formula	symmetry	case	method	remark	surface energy [J/m²]	observed
GaInO3	R-3, No. 148	(10-11) surface plane, thickness t = 8.6 Å	MACE-MPA-0+D3(BJ) (machine-learned potential)	-	1.84	-
SiO2	Cc, No. 9	(010) surface plane, thickness t = 8.8 Å	SevenNet-l3i5 (machine-learned potential)	-	1.71	SiO2 (amorphous): mean surface energy = 0.259 J/m² (296 K, heat of solution)
GaAlAsSb	R3m	(11-20) surface, 4.2 Å film	PBE	-	0.40	-
MoGeSi	Cmmm, No. 65	(100) surface plane, thickness t = 9.3 Å	PBEsol	doubtful: it includes the strain energy of another functional's geometry	2.13	-
Cs2YAgF6	Fm-3m	(110) surface, 6.6 Å film	SevenNet-l3i5 (machine-learned potential)	-	0.22	-
Pt2Si	P-62m, No. 189	(10-10) surface plane, thickness t = 22.5 Å	LDA	doubtful: it includes the strain energy of another functional's geometry	2.10	-
CsCl-type LiAg	Pm-3m	(110) surface, 13.2 Å film	PBEsol	-	0.74	-
Cd3Se2Te	P63mc	(10-10) surface, 3.8 Å film	PBEsol	-	0.24	-